DFT results

Q: What does harmonic transition-state theory on r2SCAN+rVV10//rev-vdW-DF2 give for SiH2Cl* → SiH2* + Cl* on Si/Ti-terminated Ti5Si3(0001) (remark: the same calculation in rev-vdW-DF2 missed its lab check on barriers; run without spin, with rev-vdW-DF2's change with spin added; the program warned about an electronic state; the barrier may be too low, as DFT didn't follow the whole path)?
A: The log10 of the forward rate constant in s⁻¹ (200 °C) is 6.8, the log10 of the forward rate constant in s⁻¹ (300 °C) is 7.8, the log10 of the forward rate constant in s⁻¹ (400 °C) is 8.5 and the log10 of the backward rate constant in s⁻¹ (300 °C, per site at unit coverages) is -1.4.

Q: What does harmonic transition-state theory on RPBE//rev-vdW-DF2 give for *CH2CHCO + *O → *CHCHCO + *OH on Ni(111)?
A: The log10 of the forward rate constant in s⁻¹ (200 °C, per site at unit coverages) is 1.6, the log10 of the forward rate constant in s⁻¹ (300 °C, per site at unit coverages) is 3.7, the log10 of the forward rate constant in s⁻¹ (400 °C, per site at unit coverages) is 5.1 and the log10 of the backward rate constant in s⁻¹ (300 °C, per site at unit coverages) is 4.0.

Task: estimate the harmonic transition-state theory on optB88-vdW//rev-vdW-DF2 result for Si2Cl6(ads) → SiCl2SiCl3(ads) + Cl(ads) on Si-terminated Mo5Si3(110) (remark: the same calculation in rev-vdW-DF2 missed its lab check on barriers).
Answer: log10 of the forward rate constant in s⁻¹ (200 °C) 8.9, log10 of the forward rate constant in s⁻¹ (300 °C) 9.4, log10 of the forward rate constant in s⁻¹ (400 °C) 9.8, log10 of the backward rate constant in s⁻¹ (300 °C, per site at unit coverages) -6.3 and log10 of the reaction probability per collision from the gas (300 °C) -1.8

Task: estimate the harmonic transition-state theory on RPBE//rev-vdW-DF2 result for cyclo[CCH2CH2CHCHCHCH2CH]* → cyclo[CCH2CH2CCHCH2CHCH]* + H* on Ir(100).
Answer: log10 of the forward rate constant in s⁻¹ (200 °C) 8.1, log10 of the forward rate constant in s⁻¹ (300 °C) 8.9, log10 of the forward rate constant in s⁻¹ (400 °C) 9.5 and log10 of the backward rate constant in s⁻¹ (300 °C, per site at unit coverages) 6.7

Task: estimate the harmonic transition-state theory on rev-vdW-DF2 result for the reaction HCOOH* → COOH* + H* on Mo(321) precovered with 7.2 Cl per nm² (1.11 nm² cell) (remark: this method missed its lab check on clean surfaces' barriers; the layer rearranges into a higher form than its reference, and a lower one may exist; the barrier may be too high, as the path starts above the reactants' lowest state).
Answer: log10 of the forward rate constant in s⁻¹ (200 °C) 7.4, log10 of the forward rate constant in s⁻¹ (300 °C) 8.3 and log10 of the forward rate constant in s⁻¹ (400 °C) 9.0

Task: estimate the harmonic transition-state theory on r2SCAN+rVV10//rev-vdW-DF2 result for RuCl4* + Zn* → RuCl3* + ZnCl* on Ru(0001) (15.7 Zn/nm² precoverage) (1.02 nm² surface supercell) (remark: the same calculation in rev-vdW-DF2 missed its lab check on clean surfaces' barriers; the path's real top is probably higher; the barrier may be too low, as DFT didn't follow the whole path; only an estimate, as no saddle converged; may be too fast, as any rise to the separated fragments isn't counted).
Answer: log10 of the forward rate constant in s⁻¹ (200 °C, per site at unit coverages) 10.5, log10 of the forward rate constant in s⁻¹ (300 °C, per site at unit coverages) 11.0 and log10 of the forward rate constant in s⁻¹ (400 °C, per site at unit coverages) 11.3

Task: estimate the harmonic transition-state theory on r2SCAN+rVV10//rev-vdW-DF2 result for CH3NCH2(ads) → CH3NCH(ads) + H(ads) on Al-terminated Ni2Al3(10-11) (remark: the same calculation in rev-vdW-DF2 missed its lab check on barriers).
Answer: log10 of the forward rate constant in s⁻¹ (200 °C) 7.5, log10 of the forward rate constant in s⁻¹ (300 °C) 8.6, log10 of the forward rate constant in s⁻¹ (400 °C) 9.3, log10 of the backward rate constant in s⁻¹ (300 °C, per site at unit coverages) 5.5 and log10 of the reaction probability per collision from the gas (300 °C) 0.0

Task: estimate the harmonic transition-state theory on rev-vdW-DF2 result for the reaction Si2Cl6* → 2 SiCl3* on Si-terminated CoSi2(111) precovered with 3.4 (Cp) per nm² (1.49 nm² surface supercell) (remark: this method missed its lab check on clean surfaces' barriers; the layer rearranges into a higher form than its reference, and a lower one may exist; the search may have missed a lower arrangement of the layer; the barrier may be too low, as DFT didn't follow the whole path; DFT didn't follow the whole path; may be too fast, as any rise to the separated fragments isn't counted).
Answer: log10 of the forward rate constant in s⁻¹ (200 °C) -19.5, log10 of the forward rate constant in s⁻¹ (300 °C) -14.0, log10 of the forward rate constant in s⁻¹ (400 °C) -10.1 and log10 of the reaction probability per collision from the gas (300 °C, if the layer doesn't block it) -26.7

Q: What does harmonic transition-state theory on RPBE//rev-vdW-DF2 give for the reaction TiCpNCl3* → TiCpCl3* + N* on N/Ti-terminated TiN(100) (remark: no saddle was found on the path)?
A: The log10 of the forward rate constant in s⁻¹ (200 °C) is -17.5, the log10 of the forward rate constant in s⁻¹ (300 °C) is -12.0 and the log10 of the forward rate constant in s⁻¹ (400 °C) is -8.2.

Q: What does harmonic transition-state theory on rev-vdW-DF2 give for the reaction Al(CH3CH(CH2)CH3)2* → Al(CH3CH(CH2)CH3)* + CH3CH(CH2)CH3* on Al/Cu-terminated η2-CuAl(001) (axes b < c < a) (remark: this method missed its lab check on barriers)?
A: The log10 of the forward rate constant in s⁻¹ (200 °C) is 10.2, the log10 of the forward rate constant in s⁻¹ (300 °C) is 10.7, the log10 of the forward rate constant in s⁻¹ (400 °C) is 11.0 and the log10 of the backward rate constant in s⁻¹ (300 °C, per site at unit coverages) is 8.1.

Task: estimate the harmonic transition-state theory on RPBE//rev-vdW-DF2 result for CH2CHCH(a) → CHCHCH(a) + H(a) on the Rh(100) facet.
Answer: log10 of the forward rate constant in s⁻¹ (200 °C) 10.7, log10 of the forward rate constant in s⁻¹ (300 °C) 11.1, log10 of the forward rate constant in s⁻¹ (400 °C) 11.4 and log10 of the backward rate constant in s⁻¹ (300 °C, per site at unit coverages) 8.4

Task: estimate the harmonic transition-state theory on optB88-vdW//rev-vdW-DF2 result for MoO2Cl2(ads) → MoO2Cl(ads) + Cl(ads) on Si-terminated Mo3Si(110), CH3-precovered at 7.4 nm⁻² (1.35 nm² surface supercell) (remark: the same calculation in rev-vdW-DF2 missed its lab check on clean surfaces' barriers; the surface itself rearranges; the layer rearranges into a higher form than its reference, and a lower one may exist; the layer has a lower arrangement that the search missed; the saddle has no imaginary mode on a rigid slab; may be too fast, as any rise to the separated fragments isn't counted).
Answer: log10 of the forward rate constant in s⁻¹ (200 °C) 4.8, log10 of the forward rate constant in s⁻¹ (300 °C) 6.1 and log10 of the forward rate constant in s⁻¹ (400 °C) 7.1

Q: What does harmonic transition-state theory on rev-vdW-DF2 give for the dissociation of adsorbed SiH3N(CH3)2 into adsorbed N(CH3)2 and SiH3 on the Ni/Si-terminated NiSi(111) surface bearing 8.6 CO per nm² (1.16 nm² surface supercell) (remark: this method missed its lab check on clean surfaces' barriers; the surface itself rearranges; the layer rearranges into a higher form than its reference, and a lower one may exist; only an estimate, as no saddle converged; may be too fast, as any rise to the separated fragments isn't counted)?
A: The log10 of the forward rate constant in s⁻¹ (200 °C) is -16.7, the log10 of the forward rate constant in s⁻¹ (300 °C) is -12.1, the log10 of the forward rate constant in s⁻¹ (400 °C) is -8.9 and the log10 of the reaction probability per collision from the gas (300 °C, if the layer doesn't block it) is -25.0.

Task: estimate the harmonic transition-state theory on r2SCAN+rVV10//rev-vdW-DF2 result for the reaction Ni(iPr-dad)2* → Ni(iPr-dad)* + iPr-dad* on Al/Ni-terminated NiAl(110) precovered with 7.3 CH3 per nm² (1.64 nm² cell, iPr-dad: 1,4-diisopropyl-1,4-diazabutadiene) (remark: the same calculation in rev-vdW-DF2 missed its lab check on clean surfaces' barriers; may be too fast, as any rise to the separated fragments isn't counted).
Answer: log10 of the forward rate constant in s⁻¹ (200 °C) -5.5, log10 of the forward rate constant in s⁻¹ (300 °C) -2.2, log10 of the forward rate constant in s⁻¹ (400 °C) 0.1 and log10 of the reaction probability per collision from the gas (300 °C, if the layer doesn't block it) -14.2

Task: estimate the harmonic transition-state theory on RPBE//rev-vdW-DF2 result for the splitting of adsorbed SiBrI2 into adsorbed SiBrI and one iodine adatom on the silicon-terminated (210) face of HfSi (axis lengths b < c < a).
Answer: log10 of the forward rate constant in s⁻¹ (200 °C) 11.9, log10 of the forward rate constant in s⁻¹ (300 °C) 12.0, log10 of the forward rate constant in s⁻¹ (400 °C) 12.1 and log10 of the backward rate constant in s⁻¹ (300 °C, per site at unit coverages) 9.2

Q: What does harmonic transition-state theory on r2SCAN+rVV10//rev-vdW-DF2 give for SiH3Cl(ads) → SiH2Cl(ads) + H(ads) on WSi2(112) (tetragonal, Si termination, F precoverage 16.9 nm⁻²) (1.24 nm² surface supercell) (remark: the same calculation in rev-vdW-DF2 missed its lab check on clean surfaces' barriers; the surface itself rearranges; the layer has a lower arrangement that the search missed; the barrier may be too high, as the path starts above the reactants' lowest state; the layer rearranges into a higher form than its reference, and a lower one may exist; may include a further rebuilding of the surface)?
A: The log10 of the forward rate constant in s⁻¹ (200 °C) is -14.5, the log10 of the forward rate constant in s⁻¹ (300 °C) is -10.1 and the log10 of the forward rate constant in s⁻¹ (400 °C) is -6.9.

Task: estimate the harmonic transition-state theory on r2SCAN+rVV10//rev-vdW-DF2 result for OH* + * → H* + O* on Hf/N-terminated HfN(100), with * a surface site (remark: the same calculation in rev-vdW-DF2 missed its lab check on barriers; the barrier may be too low, as DFT didn't follow the whole path).
Answer: log10 of the forward rate constant in s⁻¹ (200 °C) -3.3, log10 of the forward rate constant in s⁻¹ (300 °C) -0.8, log10 of the forward rate constant in s⁻¹ (400 °C) 1.0 and log10 of the backward rate constant in s⁻¹ (300 °C, per site at unit coverages) -1.2

Task: estimate the harmonic transition-state theory on r2SCAN+rVV10//rev-vdW-DF2 result for the reaction Al(CH3CH(CH2)CH3)2I* → Al(CH3CH(CH2)CH3)I* + CH3CH(CH2)CH3* on Al/Cu-terminated θ-CuAl2(101) (remark: the same calculation in rev-vdW-DF2 missed its lab check on barriers).
Answer: log10 of the forward rate constant in s⁻¹ (200 °C) 10.5, log10 of the forward rate constant in s⁻¹ (300 °C) 10.8, log10 of the forward rate constant in s⁻¹ (400 °C) 11.0, log10 of the backward rate constant in s⁻¹ (300 °C, per site at unit coverages) 7.7 and log10 of the reaction probability per collision from the gas (300 °C) 0.0

Q: What does harmonic transition-state theory on RPBE//rev-vdW-DF2 give for bond cleavage in adsorbed CH3F yielding CH3* + F* on the Mo/Si termination of tetragonal MoSi2(110)?
A: The log10 of the forward rate constant in s⁻¹ (200 °C) is 5.2, the log10 of the forward rate constant in s⁻¹ (300 °C) is 6.6, the log10 of the forward rate constant in s⁻¹ (400 °C) is 7.7, the log10 of the backward rate constant in s⁻¹ (300 °C, per site at unit coverages) is -2.9 and the log10 of the reaction probability per collision from the gas (300 °C) is -9.1.

Task: estimate the harmonic transition-state theory on r2SCAN+rVV10//rev-vdW-DF2 result for the C54-TiSi2(111) surface step SiH3Cl(a) → SiH2Cl(a) + H(a) (Si-terminated, 3.7 N(CH3)2/nm² preadsorbed) (1.36 nm² surface supercell) (remark: the same calculation in rev-vdW-DF2 missed its lab check on clean surfaces' barriers; an adsorbed state may be short-lived; it may split as it lands; no saddle, as the path falls straight to the products).
Answer: log10 of the forward rate constant in s⁻¹ (200 °C) 10.2, log10 of the forward rate constant in s⁻¹ (300 °C) 10.2 and log10 of the forward rate constant in s⁻¹ (400 °C) 10.3

Task: estimate the harmonic transition-state theory on r2SCAN+rVV10//rev-vdW-DF2 result for the surface reaction AlF2I* → AlFI* + F* on aluminum-terminated D023-ZrAl3(110) (remark: the same calculation in rev-vdW-DF2 missed its lab check on barriers).
Answer: log10 of the forward rate constant in s⁻¹ (200 °C) 6.8, log10 of the forward rate constant in s⁻¹ (300 °C) 7.9, log10 of the forward rate constant in s⁻¹ (400 °C) 8.7, log10 of the backward rate constant in s⁻¹ (300 °C, per site at unit coverages) 10.2 and log10 of the reaction probability per collision from the gas (300 °C) 0.0

Task: estimate the harmonic transition-state theory on r2SCAN+rVV10//rev-vdW-DF2 result for PF3* → PF2* + F* on Al/Ru-terminated RuAl(110) (remark: the same calculation in rev-vdW-DF2 missed its lab check on barriers; the slab's lower magnetic state isn't used).
Answer: log10 of the forward rate constant in s⁻¹ (200 °C) 5.9, log10 of the forward rate constant in s⁻¹ (300 °C) 7.2, log10 of the forward rate constant in s⁻¹ (400 °C) 8.1, log10 of the backward rate constant in s⁻¹ (300 °C, per site at unit coverages) 2.7 and log10 of the reaction probability per collision from the gas (300 °C) 0.0

Task: estimate the harmonic transition-state theory on RPBE//rev-vdW-DF2 result for the decomposition of HI* to H* and I* on Si-terminated ZrSi2(021) (c < a < b) (remark: the saddle is mainly another motion than the bond's breaking).
Answer: log10 of the forward rate constant in s⁻¹ (200 °C) 11.0, log10 of the forward rate constant in s⁻¹ (300 °C) 11.3, log10 of the forward rate constant in s⁻¹ (400 °C) 11.6, log10 of the backward rate constant in s⁻¹ (300 °C, per site at unit coverages) -4.0 and log10 of the reaction probability per collision from the gas (300 °C) -4.1